crystal  system  functional  remark  Bader atomic charge q(Si) in the electronic ground state [e]  Bader atomic charge q(Si) in the core-hole final state, hole charge counted [e]  ΔN$_{Bader}$ of the adsorbate (core-hole state minus ground state, overestimates charge transfer)
β-Si$_{3}$N$_{4}$(0001) slab terminated by 6.0 NH$_{2}$ and 6.0 NH per square nanometer of surface  Si atom (in C4H13N2Si; bonded to H and 2 N, and to N of the surface) of the adsorbed product of the step N-SiH2(NHtBu)* + NH2 → N-SiH(NH2)(NHtBu)* + H (earlier: SiH2(NHtBu)2 binds at N-H and loses NHtBu as tBuNH2), adsorbate coverage of 0.67 per nm²  r²SCAN on r²SCAN+rVV10 geometries  the product may have lower forms  2.99  2.78  0.33
Si(100)-(2×1), with one F on each dimer atom  Si atom (in SiH2; bonded to 2 H, and to F and Si of the surface) of reacted Si2H6 (split into H4Si (with no bond to the surface) and FH2Si (with F from the slab, on Si)), coverage 0.85 per nm²  r²SCAN on r²SCAN+rVV10 geometries  other products may be lower  2.26  1.29  1.08